compound, system, theory, remark, length of the breaking Rh-C bond in the transition state [Å], modulus of the imaginary harmonic frequency of the transition structure on a rigid slab [cm^-1], net Bader charge of the adsorbate at the transition state [e], ZPE difference between transition state and initial state [eV]
reaction Rh(EtCp)(CO)2* → Rh(CO)2* + (EtCp)* on Rh(111) precovered with 10.2 H per nm², 1.57 nm² cell, rev-vdW-DF2, DFT didn't follow the whole path, 2.23, 19, -0.09, -0.07